With LAK on r²SCAN geometries, we obtain for an In atom (neighbours O at 2.07, 2.10, 2.16 and 2.17 Å; H at 1.78 Å; nearest metal Zn at 3.14 Å; 1.78 Å from the defect) at an O vacancy holding one H (charge +1; as H on metal; the missing O was bonded to 2 In, 1 Ga and 1 Zn; nearest metals In at 2.0 Å, Zn at 2.2 Å, In at 2.8 Å, Ga at 3.3 Å and Ga at 3.5 Å) in amorphous InGaZnO4 cooled from the melt at 270 K/ps (remark: such values missed their lab check, which had only other elements; a learned potential made the glass; includes a lasting rearrangement of the glass; the sign means little, as η is near 1) a quadrupole coupling C_Q of ¹¹⁵In of -240 MHz and a field-gradient asymmetry η of 0.99.